{"formula": "BiSb₃S₃Te₃", "case": "2D form, both in-plane lattice constants changed by +6%", "xc": "DFT-PBE", "mean distance to the nearest neighbour [Å]": 2.772, "height between the outermost atoms [Å]": 6.738, "shortest distance from Bi to its first shell of neighbours [Å]": 2.922, "longest distance from Bi to its first shell of neighbours [Å]": 3.159}